First-principles data

| crystal | symmetry | method | result |
|---|---|---|---|
| half-Heusler TiPtSn | - | MACE-MPA-0 (machine-learned potential) | polycrystalline shear modulus in the Voigt-Reuss-Hill approximation 48.28 GPa; Young's modulus E in the Hill approximation 129.1 GPa; elastic stiffness constant C11 183.0 GPa; elastic stiffness constant C12 105.8 GPa; elastic stiffness constant C44 56.05 GPa; polycrystalline Poisson's ratio ν (Hill average) 0.337 |
| In3Ga2As2Sb3 | R3m | SevenNet-l3i5 (machine-learned potential) | polycrystalline shear modulus in the Voigt-Reuss-Hill approximation 15.26 GPa; Young's modulus E in the Hill approximation 40.65 GPa; elastic stiffness constant C11 60.55 GPa; elastic stiffness constant C12 30.06 GPa; elastic stiffness constant C13 28.44 GPa; elastic stiffness constant C33 67.56 GPa |
| Sr4Bi2O | #107 | r2SCAN | polycrystalline shear modulus in the Voigt-Reuss-Hill approximation 26.38 GPa; Young's modulus E in the Hill approximation 64.20 GPa; elastic stiffness constant C11 84.66 GPa; elastic stiffness constant C12 21.26 GPa; elastic stiffness constant C13 21.78 GPa |
| ZnAlSbSe | #160 | PET-OMat-S (machine-learned potential) | polycrystalline shear modulus in the Voigt-Reuss-Hill approximation 26.09 GPa; Young's modulus E in the Hill approximation 66.37 GPa; elastic stiffness constant C11 84.16 GPa; elastic stiffness constant C12 30.45 GPa; elastic stiffness constant C13 26.72 GPa; elastic stiffness constant C33 101.3 GPa |
| CoRuAgCu | #25 | SevenNet-0 (machine-learned potential) | polycrystalline shear modulus in the Voigt-Reuss-Hill approximation 35.93 GPa; Young's modulus E in the Hill approximation 99.44 GPa; polycrystalline Poisson's ratio ν (Hill average) 0.384; longitudinal sound velocity v_l (polycrystalline) 4.376 km s⁻¹; transverse acoustic velocity v_T in polycrystalline form 1.901 km s⁻¹; θ_D^el 266.2 K |
| CdZn3Se3Te | #46 | Stillinger-Weber (force field) | polycrystalline shear modulus in the Voigt-Reuss-Hill approximation 30.63 GPa; Young's modulus E in the Hill approximation 79.68 GPa; maximum zone-centre phonon frequency ω_max of the modelled cell 314.8 1/cm; ΔE vs. R3m order 3.515 meV/atom; polycrystalline Poisson's ratio ν (Hill average) 0.300; longitudinal sound velocity v_l (polycrystalline) 4.419 km s⁻¹ |
| Ir7Hg | #225 | r2SCAN | polycrystalline shear modulus in the Voigt-Reuss-Hill approximation 161.4 GPa; Young's modulus E in the Hill approximation 415.5 GPa; elastic stiffness constant C11 487.9 GPa; elastic stiffness constant C12 243.8 GPa; elastic stiffness constant C44 194.7 GPa; polycrystalline Poisson's ratio ν (Hill average) 0.287 |
| Pd10AlGaAs2 | #139 | SevenNet-l3i5 (machine-learned potential) | polycrystalline shear modulus in the Voigt-Reuss-Hill approximation 48.21 GPa; Young's modulus E in the Hill approximation 131.0 GPa; elastic stiffness constant C11 216.7 GPa; elastic stiffness constant C12 104.3 GPa; elastic stiffness constant C13 138.5 GPa; elastic stiffness constant C33 200.6 GPa |